Computed values

When an ordered monolayer of the carboxylic acid C7HF5O2 (R-COOH → RCOO* + ½ H2, R = pentafluorophenyl) on pristine Au(111) (3.92 molecules per nm², 2 per cell) is calculated with rev-vdW-DF2 (remark: without the herringbone reconstruction), the number of adsorbate–surface bonds averaged over the molecules is 2 per molecule and the average O–Au bond length (molecule–surface) is 2.24 Å.
When an ordered monolayer of the thiol C2H6S (R-SH → RS* + H*, R = ethyl, H* on a surface anion) on adsorbate-free AlN(10-10) (4.32 molecules per nm², 2 per cell) is calculated with rev-vdW-DF2, the number of adsorbate–surface bonds averaged over the molecules is 1.5 per molecule and the average S–Al bond length (molecule–surface) is 2.39 Å.
We ran rev-vdW-DF2 on an ordered monolayer of the thiol C6HF5S (R-SH → RS* + ½ H2, R = pentafluorophenyl) on pristine W(110) (4.04 molecules per nm², 2 per cell) and found that its number of adsorbate–surface bonds averaged over the molecules is 3.5 per molecule and its average S–W bond length (molecule–surface) is 2.57 Å.
When an ordered monolayer of the carboxylic acid C8H8O2 (R-COOH → RCOO* + H*, R = benzyl, H* on a surface anion) on rutile TiO2, clean (110) surface (3.49 molecules per nm², 2 per cell) is calculated with rev-vdW-DF2 (remark: sensitive to the slab's thickness), the number of adsorbate–surface bonds averaged over the molecules is 1.5 per molecule and the average O–Ti bond length (molecule–surface) is 2.05 Å.